- 2H-ScCuO2 in P63/mmc, Nb substituting for Cu, 1 in 8: DFT-HSE06 (remark: doubtful: differences from other cells or methods may come from unequal k-meshes, smearings or other settings) largest local magnetic moment (spin contribution) 0.875 μ_B
- delafossite copper gallium oxide in R-3m, Nb_Ga defect, 14.3% Nb-doped: HISS (remark: doubtful: differences from other cells or methods may come from unequal k-meshes, smearings or other settings) largest local magnetic moment (spin contribution) 1.181 μ_B
- TmVO4 in I41/a: TM largest local magnetic moment (spin contribution) 1.890 μ_B
- (11-20) ReBaF6 surface in R-3m, 3.7 Å thick film: DFT-r2SCAN largest local magnetic moment (spin contribution) 1.769 μ_B
- (001) In2IrO6 surface in P4_2/mnm, 9.8 Å thick film: DFT-r2SCAN largest local magnetic moment (spin contribution) 1.255 μ_B, density of states within about 0.2 eV of the Fermi energy 0.166 states/eV per atom, spin polarisation near the Fermi level -22.02 %
- TlMoOI4 in C2, ultrathin sheet, thickness of 3 layers: optB86b-vdW+U (remark: not the ground state) largest local magnetic moment (spin contribution) 1.012 μ_B
- MnHfAs2O8 in I-4m2: mTASK (remark: not the ground state) largest local magnetic moment (spin contribution) 4.716 μ_B
- (0001) neptunium triiodide surface in P6_3/m, 9.1 Å thick film: LDA+U (remark: not the ground state) largest local magnetic moment (spin contribution) 4.049 μ_B
- copper molybdate-III in P-1, Pd_Cu defect, 1 in every 4 substituted: DFT-r2SCAN (remark: not the ground state) largest local magnetic moment (spin contribution) 0.681 μ_B
- VMg2I6 in P-31m: HSE06+D3 largest local magnetic moment (spin contribution) 2.672 μ_B
- (11-20) MnLaSbO6 surface in P312, 10.2 Å thick film: TASK largest local magnetic moment (spin contribution) 3.063 μ_B
- RbFeS2O8 in P-3: EV93 (remark: not the ground state) largest local magnetic moment (spin contribution) 4.098 μ_B
- Fr2NaFeCl6 in Fm-3m, (110) surface, 14.6 Å film: r²SCAN+rVV10 largest local magnetic moment (spin contribution) 4.066 μ_B
- GaCoCr2O6 in R3: RS-DDH largest local magnetic moment (spin contribution) 2.852 μ_B
- H4MnO2Cl2 in C2/m: DFT-HSE06 (remark: not the ground state) largest local magnetic moment (spin contribution) 4.203 μ_B
- Cu2AgCl4 in P-42m, neutral V_Cu defect, 28-atom supercell: HSEsol (remark: doubtful: the cells may be in different spin or electronic states, so their differences needn't come from the stated change) largest local magnetic moment (spin contribution) 0.632 μ_B
- sodium hexafluorotitanate in P-31m, neutral Ti_Na defect, 27-atom supercell: r²SCAN+D3(BJ) (remark: doubtful: the run may have ended in a false, metastable or unconverged electronic or spin state) largest local magnetic moment (spin contribution) 0.904 μ_B
- CuFeO3 in R-3: MS-PBEl (remark: not the ground state) largest local magnetic moment (spin contribution) 1.615 μ_B
- Mn2CrSrF8 in Cmmm: AM05 (remark: not the ground state) largest local magnetic moment (spin contribution) 4.631 μ_B
- (001) TaVO4 surface in P2_1/c, 7.5 Å thick film: DFT-HSE06 largest local magnetic moment (spin contribution) 1.646 μ_B
- Al3Sc4N7 in Cm, neutral V_Al defect (site 1 of 3), 42-atom supercell: DFT-PBEsol largest local magnetic moment (spin contribution) 0.126 μ_B
- (11-20) MnBaP2Se8 surface in P-3, 9.1 Å thick film: r²SCAN+rVV10 largest local magnetic moment (spin contribution) 3.792 μ_B
- AlNiFeTi in F-43m, neutral V_Ni defect, 32-atom supercell: DFT (LDA) (remark: doubtful: the cell, or its vacuum, may be too small for this result) largest local magnetic moment (spin contribution) 0.196 μ_B
- Ca6RuO8 in I4/mmm: DFT-HSE06 largest local magnetic moment (spin contribution) 1.610 μ_B